{"formula": "aqueous Si(SiH3)2(OH)-H + HF2⁻ reaction (Si-H cleavage, Si cluster model)", "case": "3 additional explicit water molecules, 1 M etchant, associative mechanism", "xc": "DLPNO-CCSD(T)/CBS//B3LYP-D4 plus ωB97M-V/SMD solvation", "remark": "this method missed its lab check", "overall free-energy barrier ΔG‡ (25 °C, largest climb from the reactants or any earlier minimum) [kJ/mol]": 58.5, "lg(k/s⁻¹) per bond from Eyring theory at 25 °C and c(etchant) = 1 mol/L": 2.5}
{"formula": "aqueous cleavage of the Si-O bond of Si(OH)3-OSi(OH)3 (a cluster model of SiO2) by water (helped by acetic acid)", "case": "3 added explicit waters, c(etchant) = 1 mol/L, associative path instead of the lowest path located", "xc": "LC-ωPBE-D3(BJ)/SMD//B3LYP-D4", "remark": "this method missed its lab check", "overall free-energy barrier ΔG‡ (25 °C, largest climb from the reactants or any earlier minimum) [kJ/mol]": 84.5}
{"formula": "aqueous cleavage of the Si-N bond of SiF2-NH in the ring SiF2NH(SiH2NH)2 (a cluster model of silicon nitride) by HF with H3O⁺", "case": "3 additional explicit water molecules, 1 M preassociated etchant, associative pathway", "xc": "ωB97M-V/SMD//B3LYP-D4", "remark": "this method missed its lab check; rough, as its top isn't a saddle; ωB97M-V's Si-N barriers are far below those from measured etch rates", "overall free-energy barrier ΔG‡ (25 °C, largest climb from the reactants or any earlier minimum) [kJ/mol]": 29.2, "log10 of the Eyring rate constant per bond (s⁻¹) at 25 °C and 1 M preassociated etchant": 7.7}
{"formula": "Ge–O bond cleavage in Ge(OH)2F-OSiH3 (a cluster model of SiGe oxide) by HF in aqueous solution", "case": "3 additional explicit water molecules, 1 M etchant, associative mechanism", "xc": "LC-ωPBE-D3(BJ)/SMD//B3LYP-D4", "remark": "this method missed its lab check", "overall free-energy barrier ΔG‡ (25 °C, largest climb from the reactants or any earlier minimum) [kJ/mol]": 35.6, "lg(k/s⁻¹) per bond from Eyring theory at 25 °C and c(etchant) = 1 mol/L": 6.6}